Calculated properties

- monoclinic gallia, Cr-on-Ga substitution (Cr(Ga)), on the Ga site with 6 O neighbours at a mean 2.00 Å, net spin 2 μB at charge +1 and 3 μB at charge 0: HISS (remark: this method missed its lab check) trap level E_t − E_v (1+/0) 1.36 eV, trap depth E_c − E_t (1+/0) 4.03 eV
- ordered Hf0.5Zr0.5O2 [No. 4], C-on-Zr substitution (C(Zr)), an ordered alloy: DD-RSH-CAM trap level E_t − E_v (0/2−) 5.03 eV, trap depth E_c − E_t (0/2−) 1.71 eV
- wurtzite GaN [P63mc], Li on Ga's site next to interstitial H, net spin 2 μB at charge +1 and 1 μB at charge 0: DD-r²SCAN trap level E_t − E_v (1+/0) 0.36 eV, trap depth E_c − E_t (1+/0) 3.33 eV
- CO on P's site in free-standing monolayer phosphorene: rev-vdW-DF2 (remark: depends on the cell's size; such values missed their lab check) trap level E_t − E_v (1+/0) -0.25 eV, trap depth E_c − E_t (1+/0) 1.03 eV, ε(+1/0) vs. vacuum -5.41 eV
- 4H-silicon carbide, O–N complex (O(C)–N(C)), in its lowest form at each charge: r²SCAN (remark: its two charges lie on unlike sites or axes; not checked against measurements) trap level E_t − E_v (1+/1−) 2.41 eV, linear pressure coefficient of ε(+1/-1) − E_VBM 13 meV/GPa, pressure dependence of the (+1/-1) level depth below E_C, d(E_C − E_T)/dP -10 meV/GPa
- 2H-aluminum nitride, Ti–C complex (Ti(Al)–C(N)), in its lowest form at each charge: HSE (remark: not checked against measurements) trap level E_t − E_v (1+/0) 0.67 eV, linear pressure coefficient of ε(+1/0) − E_VBM 0 meV/GPa, pressure dependence of the (+1/0) level depth below E_C, d(E_C − E_T)/dP 44 meV/GPa
- cubic zinc(II) selenide, W-on-Zn substitution (W(Zn)): HSE (remark: spin-orbit coupling matters here, and is left out; less sure for a partly filled d or f shell; the host's gap may be too narrow) trap level E_t − E_v (2+/1+) 1.14 eV, trap depth E_c − E_t (2+/1+) 1.28 eV, trap level E_t − E_v (1+/0) 1.88 eV, trap depth E_c − E_t (1+/0) 0.54 eV
- interstitial Sb in amorphous Al2O3, mean over cells' lowest sites: r²SCAN (remark: not checked against measurements; a learned potential made the glass; charge or spin leaves the guest in some cells; an electronic state is unsure; inside a band) trap level E_t − E_v (4+/3+) -0.37 eV
- rhombohedral aluminum trifluoride, C-on-F substitution (C(F)): G0W0 from r²SCAN + r²SCAN relaxation energies (remark: an unsure finite-size correction; the host's gap may be too narrow; not converged with the cell's size; not checked against measurements) trap level E_t − E_v (3+/2+) 4.83 eV, trap level E_t − E_v (2+/1+) 5.28 eV
- α-silicon nitride, Au-on-Si substitution (Au(Si)), on the 6c site with 4 N neighbours at a mean 1.74 Å: r²SCAN with HSE06 band edges (remark: spin-orbit coupling matters here, and is left out; less sure for a partly filled d or f shell; the host's gap may be too narrow) trap level E_t − E_v (1+/0) 0.94 eV, trap depth E_c − E_t (1+/0) 5.19 eV, trap level E_t − E_v (0/1−) 2.02 eV, trap depth E_c − E_t (0/1−) 4.11 eV, trap level E_t − E_v (1−/2−) 2.87 eV, trap depth E_c − E_t (1−/2−) 3.26 eV
- orthorhombic germanium monoselenide, Ti-on-Ge substitution (Ti(Ge)): G0W0 from r²SCAN + r²SCAN+rVV10 relaxation energies (remark: less sure for a partly filled d or f shell; a charge may not be stable; not converged with the cell's size; not checked against measurements) trap level E_t − E_v (2+/1+) 0.30 eV
- wurtzite CdS [P63mc], As on Cd's site: G0W0 from r²SCAN + r²SCAN+rVV10 relaxation energies (remark: a charge may not be stable; an unsure finite-size correction; not converged with the cell's size; not checked against measurements) trap level E_t − E_v (3+/2+) 0.38 eV